formula, case, method, remark, result
amorphous oxide of In and Zn in the atomic ratio 2:1, "O atom (neighbours Zn at 2.07 Å (which has 4 O), In at 2.12 Å (5 O), In at 2.14 Å (6 O), In at 2.15 Å (5 O)), no defects, quench #4, broadening = 1 eV, energy calibrated to expt. ZnO peak", r2SCAN with a full core hole, such values missed their lab check; a learned potential made the glass, onset of the O K-edge absorption (where the cross-section reaches 0.25 Mb) 531.62 eV; centroid of the O K-edge absorption (over 528 to 548 eV) 538.37 eV; peak energy of the O K-edge absorption (1st of 2 peaks) 532.9 eV; peak energy of the O K-edge absorption (2nd of 2 peaks) 538.0 eV
low-density amorphous InGaZnO4 (5.53 g/cm³), "O atom (neighbours Ga at 1.91 Å (which has 5 O), Zn at 2.01 Å (4 O), Zn at 2.03 Å (4 O), Zn at 2.19 Å (5 O)), no defects, quench #5, broadening = 1 eV, energy calibrated to expt. ZnO peak", r2SCAN with half a core hole, such values missed their lab check; a learned potential made the glass, onset of the O K-edge absorption (where the cross-section reaches 0.25 Mb) 532.07 eV; centroid of the O K-edge absorption (over 528 to 548 eV) 538.73 eV; peak energy of the O K-edge absorption (1st of 5 peaks) 534.9 eV; peak energy of the O K-edge absorption (2nd of 5 peaks) 537.0 eV; peak energy of the O K-edge absorption (3rd of 5 peaks) 540.2 eV; peak energy of the O K-edge absorption (4th of 5 peaks) 544.7 eV
amorphous oxide of In and Zn in the atomic ratio 1:5, "O atom (neighbours Zn at 1.96 Å (which has 4 O), Zn at 1.99 Å (4 O), Zn at 2.00 Å (4 O), In at 2.12 Å (5 O)), no defects, quench #5, broadening = 1 eV, energy calibrated to expt. ZnO peak", r2SCAN with a full core hole, such values missed their lab check; a learned potential made the glass, onset of the O K-edge absorption (where the cross-section reaches 0.25 Mb) 531.78 eV; centroid of the O K-edge absorption (over 528 to 548 eV) 538.74 eV; peak energy of the O K-edge absorption (1st of 2 peaks) 534.5 eV; peak energy of the O K-edge absorption (2nd of 2 peaks) 539.3 eV
amorphous oxide of In and Zn in the atomic ratio 1:3, "O atom (neighbours Zn at 1.89 Å (which has 4 O), Zn at 1.95 Å (4 O), In at 2.09 Å (5 O), Zn at 2.10 Å (5 O)), no defects, quench #7, broadening = 1 eV, energy calibrated to expt. ZnO peak", LAK with a full core hole on r2SCAN geometries, such values missed their lab check; a learned potential made the glass, onset of the O K-edge absorption (where the cross-section reaches 0.25 Mb) 531.49 eV; centroid of the O K-edge absorption (over 528 to 548 eV) 538.90 eV; peak energy of the O K-edge absorption (1st of 3 peaks) 537.2 eV; peak energy of the O K-edge absorption (2nd of 3 peaks) 541.9 eV; peak energy of the O K-edge absorption (3rd of 3 peaks) 546.8 eV